With SG4, we obtain for Sb substituting for Te in Cu3NiTe4 (P-43m) (1 in 16) a density of states N(E) averaged over approximately EF ± 0.4 eV of 0.665 states/eV per atom.
Calculations on Pd4Zn2GaSn (P4/mmm) with PBEsol yield a density of states N(E) averaged over approximately EF ± 0.4 eV of 0.396 states/eV per atom.
Calculations on Ti3ZnN2 (P63/mmc) with PBEsol yield a density of states N(E) averaged over approximately EF ± 0.4 eV of 0.486 states/eV per atom.
Calculations on Nb4B2SnAs (P-6m2) with BEEF-vdW yield a density of states N(E) averaged over approximately EF ± 0.4 eV of 0.363 states/eV per atom.
With HSE06, we obtain for a neutral missing platinum atom (v_{Pt}) in BaPtZn3 (I4mm) (supercell of 25 atoms) a density of states N(E) averaged over approximately EF ± 0.4 eV of 0.452 states/eV per atom.
With r2SCAN, we obtain for Ba4RhO (P2/m) a density of states N(E) averaged over approximately EF ± 0.4 eV of 0.594 states/eV per atom.
With LDA, we obtain for Ca2MgTl4Al2 (C2/m) a density of states N(E) averaged over approximately EF ± 0.4 eV of 0.414 states/eV per atom.
With HSE12s, we obtain for tantalum substituting for zirconium (Ta_{Zr}) in ZrCoSi (Pnma) (site fraction 1/8) a density of states N(E) averaged over approximately EF ± 0.4 eV of 0.426 states/eV per atom.
With LDA (VWN), we obtain for Ni15SiAl16 (Fm-3m) a density of states N(E) averaged over approximately EF ± 0.4 eV of 0.366 states/eV per atom.
Calculations on Hf3Mn2Ag (P4/mmm) with vdW-DF2 yield a density of states N(E) averaged over approximately EF ± 0.4 eV of 0.837 states/eV per atom.
Calculations on zinc substituting for iron (Zn_{Fe}) in D019 Fe3Sn (P6_3/mmc) (site fraction 1/18) with HSE06 yield a density of states N(E) averaged over approximately EF ± 0.4 eV of 0.303 states/eV per atom, a spin polarization near the Fermi level of -26.88 %, a net spin magnetic moment per cell of 50.12 μB and a highest spin moment of any atom of 3.150 μB.
With OFR2, we obtain for r-TiAl2 a density of states N(E) averaged over approximately EF ± 0.4 eV of 0.441 states/eV per atom.
Calculations on GdNi3PdIn (R3m) with HISS yield a density of states N(E) averaged over approximately EF ± 0.4 eV of 0.330 states/eV per atom, a spin polarization near the Fermi level of 11.00 % and a highest spin moment of any atom of 7.039 μB.
Calculations on zinc substituting for copper (Zn_{Cu}) in Sc4IrCu2Al (R-3m) (site fraction 1/8) with r2SCAN yield a density of states N(E) averaged over approximately EF ± 0.4 eV of 0.564 states/eV per atom.
Calculations on La2Rh3Zn (P63/mmc) with HSE06 yield a density of states N(E) averaged over approximately EF ± 0.4 eV of 0.462 states/eV per atom.
With optB88-vdW, we obtain for a neutral native yttrium interstitial (Y_{i}) in Y8Ge3PS4 (R-3m) (supercell of 32 atoms) a density of states N(E) averaged over approximately EF ± 0.4 eV of 0.277 states/eV per atom.